Simulation summary

- InBiS3 (space group #11): HSE06+SOC undoped conductivity over relaxation time (900 K) 0.0020 ×10¹⁸ per Ω m s